Simulation summary

At the RPBE//rev-vdW-DF2 level, H₂ adsorbed on the Mo(110) surface with 1.7 preadsorbed Cp ligands per nm² (supercell area of 1.75 nm²) (remark: the same calculation in rev-vdW-DF2 missed its lab check on clean surfaces; it may split as it lands; the clean surface's cell may differ in width) shows a change in adsorption energy from the clean surface (positive if weaker) of 0.03 eV.